Calculated properties

PTi [P6_3/mmc], without spin polarization by DFT (r2SCAN) => bulk modulus K 146 GPa
LiPd2Si [Fm-3m], compare: mixture by LDA against the same mixture => ΔE_LDA vs. competing-phase mixture -35 meV atom⁻¹